Computed values

The (101) surface plane of Hf₂Pt₂InSb (hafnium platinum indium antimonide) (I4̄2d, No. 122) (Pt-terminated, with HfSb beneath, from the bulk band edges) was studied in DFT (r2SCAN), where its ionization potential equals 4.5 eV. Within r²SCAN+U+rVV10, the (100) surface plane of NH₄V(NH₃)O(PO₄) (P2₁, No. 4) (H-terminated, with H and H beneath, from the bulk band edges) is found to have an ionization potential of 4.6 eV. Within DFT (r2SCAN), the (011) surface of BaAu2GeS4 (C2221) (ending in AuS over 3 S, from the bulk band edges) is found to have an ionization potential of 5.5 eV. Within hybrid DFT (HSE06), the (110) surface of LiSiB6 (Cmce) (ending in B over B and LiSiB4, from the bulk band edges) is found to have an ionization potential of 5.2 eV. The (10-10) surface of 2H-CuScO2 (P63/mmc) (ending in CuO2 over 2 Sc, from the bulk band edges) was studied in hybrid DFT (HSE06), where its ionization potential equals 5.7 eV. Within hybrid DFT (HSE06), the (100) surface of SrAgBiSe3 (P21/m) (ending in Ag over Se, from the bulk band edges) is found to have an ionization potential of 5.4 eV. The (101̄) surface plane of Ca₅CoO₆ (calcium cobalt oxide) (C2/m, No. 12) (Ca₅CoO₆-terminated, with Ca₅CoO₆ beneath, from the bulk band edges) was studied in r²SCAN+U, where its ionization potential equals 4.2 eV. Within hybrid DFT (HSE06), the (102) surface plane of CuAuAl₂Te₄ (copper gold aluminum telluride) (I4̄, No. 82) (CuAuAl₂Te₃-terminated, with Te beneath, from the bulk band edges) is found to have an ionization potential of 5.5 eV. Within DFT (r2SCAN), the (101̄1) surface plane of Ba₃SrBiO₆ (barium strontium bismuth oxide) (R3̄, No. 148) (terminated by half a plane of Bi, with O and BaO beneath, from the bulk band edges) is found to have an ionization potential of 2.9 eV. Within hybrid DFT (HSE06), the (100) surface plane of orthorhombic DyAlO₃ (terminated by 2 O, with Dy beneath, from the bulk band edges) (remark: 4f levels left out) is found to have an ionization potential of 7.8 eV. Within hybrid DFT (HSE06), the (101̄0) surface plane of trigonal CsNO₃ (O-terminated, with O and O beneath, from the bulk band edges) is found to have an ionization potential of 7.2 eV. The (110) surface of CrCl2 (Pnnm) (ending in Cl over Cl and 2 Cr, from the bulk band edges) was studied in r²SCAN+U, where its ionization potential equals 6.3 eV. The (001) surface plane of Ag₂MgGeO₄ (I4̄, No. 82) (terminated by half a plane of AgMg, with 2 O beneath, from the bulk band edges) was studied in DFT (r2SCAN), where its ionization potential equals 6.3 eV. Within hybrid DFT (HSE06), the (001) surface plane of perovskite CaHfO₃ (terminated by 2 O, with O beneath, from the bulk band edges) is found to have an ionization potential of 7.1 eV. Within hybrid DFT (HSE06), the (0001) surface plane of La₆MoO₁₂ (lanthanum molybdenum oxide) (R3̄, No. 148) (terminated by 3 O, with 3 O and 3 La beneath, from the bulk band edges) is found to have an ionization potential of 6.4 eV. Within DFT (r2SCAN), the (100) surface plane of BaNi₂S₄ (barium nickel sulfide) (P2₁/m, No. 11) (Ba-terminated, with 2 S beneath, from the bulk band edges) is found to have an ionization potential of 3.7 eV.